Computed values

compound, case, theory, remark, result
am-Al₂O₃ with a surface F concentration of 7.2 at./nm², "surface Al atom (bonded to F and 3 O; 1.6 Å below the adsorbate-free surface's top heavy atom) beside intact adsorbed HBr, 0.90 nm⁻² coverage", r2SCAN+rVV10, "one small patch, and a learned potential made the glass; the surface is metastable, as it has a lower form; a bond of the surface opens", bonded Al–F distance 1.65 Å; shortest Al–O bond 1.76 Å; longest Al-O bond distance 1.86 Å
single interstitial Ru atom in a-Nb₂O₅, "q = +3, mean over supercells", PBEsol on r2SCAN geometries, not checked against measurements; a learned potential made the glass, overall barrier to travel 10 Å from the most stable position 2.36 eV
"vacancy-compensated Er-doped Pca2₁ ZrO₂, Er on 6.25% of cation sites and vacancies on 1.56% of O sites", "zero stress, one Zr₃₀Er₂O₆₃ SQS supercell, best unconstrained minimum-energy path found for switching 32 f.u.", DFT (PBEsol), not checked against measurements, activation barrier for ferroelectric switching 26.7 meV per formula unit
otherwise clean Si(001)-2×1, "loss peak (mostly the Sn-H stretch of SnH bonded to three Si) in the infrared difference spectrum (after less before, reacting groups only, field normal to the surface, 20 cm-1 line width) of the step Cl* + H* → HCl(g) (at neighbouring atoms of two dimers in one row (Si-Cl and Sn-H)), 2.4 nm² cell", r2SCAN+rVV10, the product may have lower forms, harmonic vibrational frequency 1865 cm⁻¹